DFT results

Crystal	Symmetry	Case	Method	Remark	Mean radial displacement of the defect's first coordination shell (positive outward) [Å]	Maximum change in position of a host atom [Å]
InCuNiHf	P-3m1	neutral Cu-on-Ni antisite defect, 32-atom supercell	r²SCAN	-	0.018	0.091
Al<sub>5</sub>Ni<sub>2</sub>Co<sub>2</sub>Ir	P4mm	neutral Ir-on-Ni antisite defect (next to 8 Al, 1 Co, 1 Ir and 4 Ni), 40-atom supercell	r²SCAN	-	0.028	0.046
Fe<sub>3</sub>VTa<sub>2</sub>	R-3m	neutral vanadium-on-Fe antisite defect, 24-atom supercell	r²SCAN	doubtful	0.012	0.037
In3Ga3As4Sb2	Pmm2	neutral Sb-on-Ga antisite (site 3 of 3), 24-atom cell	r²SCAN	-	0.227	0.351
In<sub>2</sub>ScRbCl<sub>6</sub>	R3	neutral vacancy on the Rb sublattice, 40-atom supercell	GGA-PBEsol	-	-0.027	0.676
V3Co5	Cmmm	neutral Co-on-V antisite (next to 8 Co and 4 V), 32-atom cell	GGA-PBEsol	-	-0.049	0.131
Al<sub>11</sub>RhLa	P-1	neutral vacancy on the Al sublattice (next to 10 Al), 26-atom supercell	r²SCAN	-	-0.067	0.182
ordered Sn<sub>0.4</sub>Ge<sub>0.6</sub>	Cm	neutral Sn-on-Ge antisite defect (site 2 of 6), 30-atom supercell	r²SCAN	-	0.127	0.131
Ag<sub>4</sub>ScY	Cmmm	neutral Sc-on-Ag antisite defect (next to 5 Ag, 3 Sc and 2 Y), 36-atom supercell	r²SCAN	-	0.062	0.274
Ni5Cu2Ga	I4/mmm	neutral Ni vacancy (next to 4 Ga and 8 Ni), 32-atom cell	r²SCAN	-	-0.028	0.045
PtFe	Pmma	neutral vacancy on the Fe sublattice, 32-atom supercell	r²SCAN	-	-0.023	0.062
AlSc<sub>2</sub>YO<sub>6</sub>	R3	neutral vacancy on the Al sublattice, 40-atom supercell	HSE	-	0.306	0.536